Relaxed structures from a DFT study of interstitial C near the interface of nitrided SiO2 on 4H-SiC(11-20)

They can include metastable forms and reference structures, such as a clean host or a free molecule. Learned potentials proposed many of the starting structures, and made any amorphous part.

A periodic cell (C69H4N12O60Si107, net moment 2 μB), relaxed in r2SCAN:
252
Lattice="10.6618 0 0 0 10.0772 0 0.2082 1.0451 27.3764" pbc="T T T"
C 2.738 2.165 0.53
Si 2.648 0.208 0.557
Si 0.963 2.913 0.614
Si 8.034 0.428 0.708
Si 4.612 5.316 0.736
Si 9.968 5.415 0.661
Si 6.23 7.841 0.66
Si 0.948 7.874 0.739
C 6.324 9.716 0.67
Si 6.287 2.881 0.761
N 0.893 4.674 0.835
N 4.646 7.071 0.798
N 1.019 9.638 0.821
N 7.872 2.178 0.891
N 6.234 4.633 0.874
N 10.026 7.167 0.865
Si 0.091 0.27 2.146
C 0.058 2.159 2.114
C 8.954 4.697 2.109
C 7.233 7.199 2.107
Si 3.67 7.785 2.094
C 3.635 9.698 2.076
C 8.981 9.729 2.137
Si 5.394 0.293 2.168
C 5.365 2.177 2.224
Si 3.601 2.785 2.17
Si 8.93 2.806 2.159
C 3.606 4.677 2.191
Si 1.84 5.304 2.182
Si 7.184 5.313 2.175
C 1.902 7.186 2.177
Si 9.006 7.828 2.15
Si 2.724 0.285 3.649
C 4.544 7.206 3.614
Si 8.094 0.276 3.718
C 2.703 2.165 3.686
C 8.083 2.18 3.737
Si 0.934 2.79 3.704
Si 6.288 2.799 3.746
C 0.957 4.681 3.739
C 6.3 4.696 3.742
Si 4.51 5.306 3.746
Si 9.844 5.312 3.714
C 9.887 7.212 3.708
Si 0.996 7.823 3.72
Si 6.336 7.823 3.677
C 0.961 9.718 3.712
C 6.308 9.716 3.701
Si 3.623 7.926 5.048
Si 5.419 0.276 5.242
C 7.29 7.201 5.189
Si 9.029 7.824 5.242
C 3.612 9.78 5.189
Si 0.091 0.262 5.265
C 0.075 2.156 5.262
C 5.4 2.159 5.269
Si 3.608 2.748 5.255
Si 8.962 2.79 5.277
C 3.616 4.636 5.285
C 8.953 4.674 5.264
Si 1.855 5.297 5.288
Si 7.172 5.307 5.281
C 1.89 7.205 5.274
C 8.981 9.716 5.261
C 4.808 7.513 6.306
Si 6.491 7.921 6.704
Si 8.109 0.294 6.809
C 2.727 2.114 6.818
C 8.081 2.17 6.82
Si 0.955 2.761 6.816
Si 6.287 2.75 6.819
C 6.271 4.637 6.822
C 0.951 4.656 6.825
Si 9.836 5.291 6.816
C 9.855 7.186 6.813
Si 0.976 7.8 6.834
C 0.958 9.687 6.824
C 6.346 9.774 6.792
Si 2.732 10.298 6.796
Si 4.438 5.063 6.928
C 4.235 6.789 7.307
C 7.151 7.192 8.317
Si 5.401 10.293 8.345
C 5.378 2.11 8.354
C 10.719 2.133 8.362
Si 3.579 2.673 8.412
Si 8.943 2.772 8.373
C 8.929 4.66 8.361
Si 1.806 5.244 8.397
Si 7.141 5.29 8.351
C 1.744 7.149 8.432
Si 8.949 7.799 8.358
C 3.61 9.642 8.363
C 8.953 9.691 8.36
Si 0.067 10.313 8.377
C 3.545 4.508 8.463
Si 3.486 7.766 8.593
C 8.036 2.13 9.91
Si 0.917 2.731 9.926
Si 6.254 2.749 9.892
C 0.908 4.62 9.93
C 6.257 4.646 9.9
Si 4.469 5.24 9.939
Si 9.796 5.264 9.92
C 9.787 7.159 9.919
Si 0.888 7.777 9.949
Si 6.257 7.787 9.89
C 0.926 9.663 9.943
C 6.269 9.671 9.887
Si 2.706 10.277 9.94
Si 8.05 10.31 9.903
C 2.687 2.074 9.954
C 4.482 7.147 10.033
C 5.367 2.131 11.43
Si 7.125 5.272 11.45
C 7.143 7.168 11.43
Si 5.383 10.304 11.424
C 10.683 2.111 11.461
Si 3.572 2.735 11.484
Si 8.9 2.733 11.475
C 3.592 4.627 11.478
C 8.897 4.626 11.464
Si 1.807 5.246 11.46
C 1.817 7.155 11.458
Si 3.604 7.775 11.541
Si 8.925 7.786 11.45
C 3.596 9.669 11.49
C 8.919 9.679 11.456
Si 10.698 10.293 11.496
Si 0.868 2.704 13.033
Si 6.23 2.754 12.991
C 0.905 4.607 13.004
C 6.242 4.644 13.031
Si 4.455 5.267 13.037
Si 9.818 5.267 12.977
C 9.858 7.155 12.979
Si 0.966 7.769 13.01
Si 6.289 7.779 12.998
C 6.271 9.675 12.967
Si 2.684 10.318 13.035
Si 8.048 10.283 13.025
C 2.643 2.123 13.068
C 7.997 2.11 13.053
C 4.527 7.149 13.087
C 0.928 9.659 13.099
N 10.549 1.988 14.344
N 5.204 2.124 14.269
N 3.464 4.604 14.349
N 1.983 7.089 14.281
N 7.299 7.122 14.292
Si 1.855 5.351 14.442
N 8.986 9.564 14.364
Si 5.326 10.438 14.389
Si 3.622 2.852 14.495
Si 7.218 5.362 14.477
Si 3.559 7.805 14.536
Si 8.91 7.801 14.458
C 3.627 9.671 14.514
Si 8.965 2.749 14.553
C 8.972 4.651 14.563
Si 10.575 10.314 14.58
H 3.124 10.041 15.418
O 6.33 10.097 15.598
H 8.382 2.252 15.818
O 6.435 4.913 15.817
O 0.888 5.13 15.756
O 9.616 7.092 15.769
Si 9.95 5.481 15.935
O 3.142 2.496 16.027
O 4.146 7.311 15.965
O 0.425 9.88 16.092
O 4.146 4.672 17.153
Si 5.73 5.036 17.246
Si 6.396 10.004 17.179
Si 3.331 3.308 17.436
O 9.509 5.031 17.427
Si 4.64 7.583 17.475
O 7.787 9.337 17.59
O 5.15 9.103 17.662
Si 0.53 9.959 17.723
O 6.408 1.402 17.786
O 5.844 6.549 17.788
O 0.387 1.432 18.132
O 1.892 3.573 18.09
O 6.406 3.986 18.262
O 1.96 9.419 18.254
O 4.217 2.494 18.533
O 3.44 7.324 18.524
O 10.087 9.13 18.586
Si 5.827 2.554 18.729
Si 0.941 2.65 19.019
Si 9.864 5.009 19.002
Si 8.531 9.271 19.016
O 0.42 6.044 19.31
Si 2.739 8.516 19.357
O 10.322 3.527 19.463
O 7.885 8.009 19.791
O 8.611 5.475 19.927
O 8.272 10.577 19.951
O 3.921 9.351 20.07
O 6.311 2.322 20.236
O 1.831 2.138 20.263
O 1.767 7.925 20.508
Si 0.653 6.788 20.736
Si 8.427 6.857 20.773
Si 7.215 1.196 20.97
O 9.893 7.397 21.235
Si 4.564 9.785 21.482
O 6.152 10.139 21.458
Si 2.366 1.837 21.741
O 3.762 1.048 21.871
O 1.048 5.707 21.881
O 7.457 6.631 22.035
O 8.066 1.956 22.124
O 1.183 0.983 22.456
O 4.309 8.572 22.52
O 2.654 3.183 22.6
O 9.701 4.107 22.621
O 7.018 4.22 22.934
Si 8.343 3.28 23.026
Si 0.197 5.147 23.145
Si 6.846 5.795 23.294
O 5.311 6.305 23.561
Si 4.955 7.886 23.828
O 10.188 6.355 23.951
O 6.407 8.544 24.029
Si 1.045 10.852 24.052
Si 2.339 3.401 24.173
O 1.22 4.548 24.234
O 10.161 10.732 24.43
O 1.936 9.594 24.491
O 8.612 2.808 24.56
O 7.7 5.99 24.666
O 1.68 2.065 24.802
O 8.915 8.27 24.983
O 7.587 10.541 24.975
O 3.631 3.759 25.057
Si 9.113 6.67 25.092
O 4.031 8.236 25.121
Si 8.919 1.35 25.176
Si 7.465 8.951 25.15
Si 2.873 9.192 25.743
Si 4.065 4.015 26.589
O 9.553 6.15 26.561
O 6.974 8.421 26.587
O 3.407 10.52 26.577
O 9.188 1.334 26.763
O 5.618 3.497 26.809
H 0.421 3.646 26.76
O 4.134 5.642 26.811
O 1.904 8.395 26.766
H 5.997 1.037 27.157

A periodic cell (C69H4N12O60Si107, charge -1, net moment 1 μB), relaxed in r2SCAN:
252
Lattice="10.6618 0 0 0 10.0772 0 0.2082 1.0451 27.3764" pbc="T T T"
C 2.695 2.12 0.544
Si 2.604 0.158 0.58
Si 0.916 2.868 0.611
Si 7.981 0.392 0.712
Si 9.918 5.372 0.659
Si 0.888 7.835 0.695
Si 6.162 7.808 0.694
C 6.268 9.681 0.683
Si 6.238 2.843 0.773
N 0.844 4.63 0.813
Si 4.559 5.276 0.766
N 9.963 7.128 0.848
N 0.968 9.6 0.802
N 7.824 2.141 0.885
N 6.183 4.596 0.878
N 4.592 7.028 0.878
Si 0.044 0.234 2.135
C 10.673 2.119 2.1
C 8.902 4.657 2.096
C 1.84 7.142 2.112
C 7.166 7.162 2.127
Si 8.938 7.788 2.144
C 3.587 9.648 2.106
C 8.93 9.691 2.13
Si 5.343 0.254 2.188
C 5.318 2.137 2.231
Si 3.554 2.736 2.194
Si 8.883 2.768 2.157
C 3.552 4.632 2.202
Si 1.786 5.261 2.17
Si 7.133 5.274 2.184
Si 3.608 7.74 2.182
Si 0.921 7.786 3.631
Si 2.692 0.206 3.7
Si 8.038 0.24 3.716
C 2.67 2.108 3.716
C 8.036 2.141 3.729
Si 0.892 2.745 3.699
C 0.909 4.632 3.713
C 6.253 4.651 3.742
Si 9.797 5.271 3.702
C 4.477 7.165 3.746
C 9.79 7.175 3.697
Si 6.253 7.788 3.714
C 0.909 9.679 3.69
C 6.255 9.682 3.712
Si 6.244 2.759 3.755
Si 4.46 5.266 3.755
C 1.799 7.165 5.099
Si 10.691 0.237 5.24
C 10.684 2.108 5.235
C 8.912 4.641 5.245
C 7.129 7.167 5.245
Si 8.89 7.787 5.236
Si 5.375 0.228 5.271
C 5.365 2.127 5.285
Si 3.577 2.745 5.279
Si 8.921 2.754 5.269
C 3.579 4.64 5.287
Si 1.788 5.265 5.282
Si 7.14 5.273 5.277
Si 3.578 7.777 5.293
C 3.594 9.668 5.253
C 8.917 9.677 5.25
Si 0.837 7.831 6.553
C 2.707 2.105 6.82
C 8.048 2.134 6.821
Si 0.915 2.713 6.793
Si 6.268 2.76 6.822
C 0.896 4.554 6.784
C 6.27 4.65 6.82
Si 4.477 5.277 6.833
Si 9.828 5.254 6.793
C 9.767 7.161 6.751
Si 6.281 7.791 6.816
C 0.919 9.692 6.786
C 6.276 9.681 6.807
Si 2.715 10.285 6.814
Si 8.053 10.313 6.811
C 4.502 7.173 6.855
C 1.829 6.919 7.646
Si 1.887 5.246 8.321
Si 8.98 7.791 8.345
C 5.397 2.127 8.36
C 10.717 2.109 8.359
Si 3.617 2.744 8.364
Si 8.95 2.759 8.363
C 3.65 4.61 8.364
C 8.944 4.65 8.353
Si 7.172 5.28 8.36
C 7.199 7.176 8.354
C 3.62 9.683 8.371
C 8.95 9.679 8.354
Si 5.402 10.317 8.355
Si 10.723 10.297 8.372
Si 3.737 7.801 8.493
C 2.155 7.089 9.015
C 2.724 2.135 9.92
C 8.065 2.142 9.915
Si 0.938 2.754 9.903
Si 6.284 2.769 9.893
C 0.946 4.628 9.888
C 6.295 4.653 9.907
Si 4.513 5.297 9.902
Si 9.858 5.277 9.89
C 9.887 7.181 9.9
Si 6.375 7.809 9.927
C 6.309 9.698 9.892
Si 2.735 10.317 9.924
Si 8.081 10.326 9.905
C 4.656 7.185 10.004
C 0.948 9.722 9.96
Si 0.99 7.854 10.105
C 5.397 2.158 11.43
C 3.633 4.674 11.444
Si 1.847 5.299 11.418
Si 7.18 5.294 11.441
Si 5.418 10.332 11.419
C 10.72 2.146 11.465
Si 3.605 2.781 11.455
Si 8.942 2.763 11.467
C 8.951 4.654 11.453
C 7.246 7.19 11.458
Si 3.667 7.804 11.495
Si 9.014 7.806 11.451
C 3.631 9.704 11.475
C 8.963 9.701 11.458
Si 10.73 10.339 11.506
C 1.877 7.199 11.599
C 8.035 2.137 13.047
Si 0.909 2.745 13.025
Si 6.268 2.783 12.981
C 0.958 4.643 12.995
C 6.285 4.672 13.026
Si 4.498 5.302 13.005
Si 9.872 5.295 12.967
C 9.921 7.184 13.002
Si 6.348 7.805 12.997
C 6.312 9.702 12.966
Si 2.725 10.348 13.024
Si 8.088 10.308 13.018
C 2.684 2.156 13.05
C 4.583 7.182 13.065
Si 1.028 7.805 13.098
C 0.968 9.698 13.122
N 10.588 2.027 14.348
N 5.246 2.153 14.268
N 3.516 4.636 14.332
N 7.341 7.152 14.31
Si 1.903 5.379 14.442
N 2.038 7.124 14.379
N 9.022 9.594 14.369
Si 5.365 10.468 14.378
Si 9.001 2.779 14.541
Si 3.663 2.884 14.468
Si 7.257 5.391 14.472
Si 3.625 7.83 14.529
Si 8.952 7.827 14.462
C 3.672 9.699 14.505
C 9.009 4.678 14.554
Si 10.608 10.355 14.578
H 3.164 10.065 15.408
O 6.355 10.12 15.6
H 8.417 2.285 15.809
O 6.483 4.944 15.826
O 0.924 5.131 15.752
O 9.658 7.113 15.778
Si 9.989 5.497 15.922
O 3.167 2.532 16.004
O 4.262 7.353 15.951
O 0.441 9.912 16.101
O 4.179 4.698 17.152
Si 5.765 5.06 17.246
Si 6.437 10.029 17.175
Si 3.36 3.331 17.413
O 9.541 5.043 17.418
Si 4.694 7.612 17.476
O 7.83 9.359 17.58
O 5.205 9.129 17.697
Si 0.544 9.982 17.724
O 6.46 1.425 17.789
O 5.878 6.563 17.82
O 0.403 1.454 18.141
O 1.926 3.589 18.087
O 6.43 4.005 18.269
O 1.974 9.441 18.257
O 4.244 2.501 18.503
O 3.47 7.356 18.504
O 10.111 9.154 18.607
Si 5.85 2.57 18.719
Si 0.972 2.672 19.014
Si 9.888 5.025 18.99
Si 8.55 9.283 19.015
O 0.437 6.066 19.307
Si 2.755 8.531 19.347
O 10.357 3.551 19.466
O 7.894 8.017 19.777
O 8.633 5.485 19.918
O 8.267 10.578 19.96
O 3.923 9.376 20.072
O 6.308 2.328 20.235
O 1.858 2.156 20.261
O 1.788 7.929 20.502
Si 0.66 6.807 20.733
Si 8.434 6.866 20.762
Si 7.208 1.202 20.971
O 9.898 7.418 21.226
Si 4.553 9.796 21.491
O 6.14 10.155 21.474
Si 2.35 1.847 21.751
O 3.739 1.046 21.902
O 1.033 5.725 21.887
O 7.456 6.63 22.017
O 8.067 1.959 22.12
O 1.141 1.008 22.443
O 4.295 8.568 22.51
O 2.63 3.191 22.614
O 9.692 4.114 22.638
O 7.008 4.217 22.914
Si 8.334 3.279 23.03
Si 0.179 5.169 23.153
Si 6.83 5.793 23.271
O 5.29 6.293 23.527
Si 4.924 7.869 23.821
O 10.156 6.377 23.947
O 6.375 8.522 24.035
Si 1.005 10.86 24.04
Si 2.302 3.408 24.186
O 1.208 4.579 24.241
O 1.934 9.619 24.447
O 10.123 10.708 24.423
O 8.586 2.788 24.559
O 7.672 5.981 24.648
O 1.61 2.081 24.796
O 8.864 8.259 25.031
O 7.543 10.523 24.972
O 3.595 3.735 25.074
Si 9.078 6.66 25.099
O 3.983 8.209 25.104
Si 8.88 1.326 25.178
Si 7.409 8.935 25.179
Si 2.825 9.175 25.723
Si 4.021 3.982 26.613
O 9.511 6.103 26.55
O 6.876 8.403 26.598
O 3.368 10.476 26.589
H 0.392 3.596 26.747
O 1.804 8.377 26.688
O 9.138 1.299 26.762
O 5.572 3.463 26.815
O 4.087 5.612 26.826
H 5.933 11.076 27.173

A periodic cell (C69H4N12O60Si107, charge -1, net moment 1 μB), relaxed in r2SCAN:
252
Lattice="10.6618 0 0 0 10.0772 0 0.2082 1.0451 27.3764" pbc="T T T"
Si 2.618 0.158 0.588
C 2.716 2.122 0.558
Si 0.935 2.874 0.623
Si 0.877 7.853 0.608
Si 7.994 0.395 0.727
Si 9.939 5.371 0.666
Si 6.179 7.809 0.706
C 6.284 9.683 0.698
Si 6.257 2.846 0.791
N 0.862 4.629 0.824
Si 4.577 5.279 0.784
N 9.96 7.134 0.834
N 0.972 9.62 0.789
N 7.842 2.143 0.903
N 6.202 4.597 0.896
N 4.617 7.028 0.889
C 1.849 7.158 1.973
Si 0.054 0.249 2.129
C 0.027 2.118 2.107
C 8.924 4.661 2.108
C 7.191 7.163 2.13
Si 8.947 7.788 2.14
C 3.606 9.645 2.118
C 8.946 9.693 2.141
Si 5.363 0.254 2.206
Si 3.572 2.741 2.213
Si 8.908 2.775 2.169
C 3.569 4.641 2.222
Si 1.798 5.279 2.195
Si 7.159 5.276 2.197
Si 3.622 7.736 2.191
C 5.34 2.139 2.251
Si 0.895 7.834 3.468
Si 2.712 0.192 3.708
Si 8.072 0.242 3.734
C 2.69 2.096 3.732
Si 0.905 2.73 3.712
C 0.91 4.592 3.731
Si 9.832 5.265 3.715
C 9.805 7.176 3.696
Si 6.32 7.79 3.729
C 0.917 9.7 3.695
C 6.29 9.684 3.729
C 8.069 2.146 3.75
Si 6.274 2.762 3.77
C 6.289 4.655 3.76
Si 4.485 5.274 3.769
C 4.553 7.17 3.759
C 1.98 6.967 4.529
Si 0.063 0.219 5.28
Si 5.398 0.221 5.28
C 0.055 2.11 5.279
C 5.394 2.113 5.298
Si 3.614 2.733 5.281
Si 8.952 2.76 5.291
C 3.656 4.598 5.299
C 8.946 4.652 5.276
Si 1.907 5.262 5.267
Si 7.174 5.278 5.294
C 7.207 7.174 5.282
Si 3.692 7.767 5.347
Si 8.985 7.793 5.278
C 3.607 9.659 5.272
C 8.951 9.679 5.279
C 2.075 7.041 5.952
C 2.724 2.122 6.831
C 8.065 2.137 6.839
Si 0.941 2.749 6.824
Si 6.283 2.758 6.83
C 0.942 4.617 6.823
C 6.294 4.644 6.841
Si 4.511 5.282 6.833
Si 9.857 5.274 6.819
C 9.852 7.177 6.847
Si 6.345 7.798 6.843
C 6.298 9.687 6.826
Si 2.726 10.304 6.827
Si 8.071 10.32 6.826
C 4.613 7.171 6.889
C 0.937 9.713 6.864
Si 0.943 7.848 7.039
C 5.39 2.139 8.368
C 10.72 2.14 8.388
Si 3.609 2.766 8.368
Si 8.95 2.767 8.38
C 3.613 4.657 8.374
C 8.954 4.652 8.374
Si 1.833 5.296 8.354
Si 7.182 5.282 8.37
C 7.209 7.175 8.389
Si 3.634 7.792 8.391
Si 8.967 7.798 8.385
C 3.62 9.686 8.377
C 8.953 9.69 8.381
Si 5.398 10.319 8.358
Si 10.721 10.338 8.403
C 1.851 7.186 8.527
C 2.721 2.14 9.928
C 8.052 2.141 9.927
Si 0.941 2.765 9.92
Si 6.274 2.768 9.9
C 0.952 4.648 9.919
C 6.283 4.656 9.914
Si 4.505 5.287 9.907
Si 9.841 5.279 9.914
C 4.528 7.182 9.942
C 9.856 7.177 9.932
Si 6.301 7.802 9.907
C 6.288 9.692 9.899
Si 2.732 10.32 9.924
Si 8.064 10.324 9.914
Si 0.969 7.805 9.995
C 0.953 9.697 9.963
C 5.39 2.154 11.439
Si 1.841 5.275 11.45
Si 7.16 5.292 11.449
C 7.188 7.189 11.446
Si 5.406 10.328 11.426
C 10.712 2.139 11.467
Si 3.6 2.772 11.465
Si 8.928 2.754 11.476
C 8.933 4.648 11.466
C 3.628 4.663 11.455
C 1.863 7.181 11.501
Si 3.642 7.804 11.478
Si 8.973 7.805 11.452
C 3.62 9.702 11.479
C 8.948 9.699 11.466
Si 10.725 10.322 11.502
Si 0.897 2.732 13.03
Si 6.258 2.778 12.991
C 0.94 4.634 13.004
C 6.274 4.668 13.035
Si 4.489 5.297 13.013
Si 9.853 5.29 12.975
C 4.562 7.179 13.049
C 9.897 7.178 12.993
Si 1.007 7.796 13.031
Si 6.326 7.804 12.997
C 6.3 9.699 12.972
Si 2.713 10.344 13.024
Si 8.076 10.305 13.027
C 8.025 2.133 13.059
C 2.673 2.151 13.056
C 0.958 9.686 13.112
N 5.233 2.151 14.274
N 3.501 4.633 14.335
N 2.021 7.117 14.309
N 7.328 7.148 14.304
N 10.58 2.016 14.351
Si 1.889 5.377 14.439
N 9.013 9.588 14.374
Si 5.354 10.465 14.384
Si 3.651 2.88 14.476
Si 7.248 5.388 14.477
Si 3.602 7.828 14.51
Si 8.941 7.825 14.462
C 3.659 9.695 14.506
Si 8.994 2.773 14.552
C 9.002 4.675 14.563
Si 10.601 10.342 14.581
H 3.15 10.055 15.41
O 6.352 10.128 15.601
H 8.415 2.282 15.823
O 6.473 4.939 15.829
O 0.919 5.152 15.755
O 9.645 7.115 15.779
Si 9.98 5.502 15.929
O 4.213 7.336 15.937
O 3.157 2.527 16.01
O 0.438 9.911 16.104
O 4.167 4.698 17.146
Si 5.751 5.06 17.246
Si 6.413 10.028 17.178
Si 3.347 3.334 17.417
O 9.534 5.049 17.422
Si 4.661 7.607 17.458
O 7.8 9.352 17.591
O 5.167 9.128 17.663
Si 0.535 9.989 17.73
O 6.431 1.422 17.797
O 5.856 6.57 17.801
O 0.395 1.46 18.147
O 1.908 3.6 18.074
O 6.416 4.009 18.271
O 1.965 9.451 18.265
O 4.229 2.513 18.514
O 3.444 7.354 18.492
O 10.093 9.161 18.601
Si 5.835 2.574 18.728
Si 0.964 2.684 19.015
Si 9.881 5.035 18.996
Si 8.533 9.287 19.021
O 0.431 6.078 19.304
Si 2.751 8.536 19.348
O 10.348 3.56 19.468
O 7.884 8.023 19.792
O 8.627 5.495 19.923
O 8.255 10.587 19.956
O 3.936 9.363 20.065
O 6.303 2.339 20.241
O 1.869 2.189 20.254
O 1.784 7.94 20.504
Si 0.657 6.816 20.733
Si 8.432 6.873 20.775
Si 7.203 1.212 20.978
O 9.897 7.43 21.227
Si 4.548 9.791 21.493
O 6.132 10.168 21.479
Si 2.35 1.874 21.748
O 3.713 1.03 21.892
O 1.034 5.731 21.878
O 7.463 6.63 22.032
O 8.074 1.963 22.119
O 1.107 1.078 22.43
O 4.311 8.556 22.505
O 2.669 3.205 22.619
O 9.715 4.107 22.641
O 7.03 4.215 22.927
Si 8.355 3.275 23.037
Si 0.193 5.175 23.154
Si 6.842 5.789 23.289
O 5.301 6.288 23.537
Si 4.935 7.866 23.825
O 10.155 6.375 23.944
O 6.384 8.522 24.043
Si 1.021 10.897 24.026
Si 2.329 3.432 24.19
O 1.246 4.613 24.231
O 2.027 9.694 24.358
O 10.158 10.689 24.454
O 8.62 2.776 24.56
O 7.681 5.978 24.665
O 1.605 2.12 24.795
O 8.875 8.254 25.035
O 7.567 10.519 24.967
O 3.618 3.741 25.087
Si 9.09 6.655 25.111
O 3.985 8.208 25.099
Si 8.905 1.315 25.189
Si 7.422 8.934 25.185
Si 2.829 9.203 25.676
O 1.707 8.435 26.547
Si 4.04 3.987 26.631
O 9.533 6.094 26.555
O 6.892 8.41 26.606
O 3.373 10.467 26.595
O 9.147 1.297 26.774
O 5.592 3.465 26.831
H 0.414 3.591 26.759
O 4.108 5.615 26.842
H 5.946 11.08 27.19
